DFT results

near-interface Ga vacancy in an a-SiO2/a-InGaZnO4 stack, in the amorphous InGaZnO4, 2.6 Å away from interface 1
functional: HISS
remark: one site in one model; a metastable level in HSE06; the defect moves or rebonds away from this site; includes a wider rearrangement of the stack; the same calculation in HSE06 missed its lab check
transition level above valence band of amorphous InGaZnO4 (+2/+1): 1.49 eV

O-site C with added F close to the a-Al2O3/a-InGaZnO4 interface, in the amorphous InGaZnO4, 1.2 Å away from interface 1
functional: HISS
remark: one site in one model; a metastable level in HSE06; a nearby site is lower; a lower state of another sort isn't counted; includes a wider rearrangement of the stack; the same calculation in HSE06 missed its lab check
transition level above valence band of amorphous InGaZnO4 (+4/+3): 1.32 eV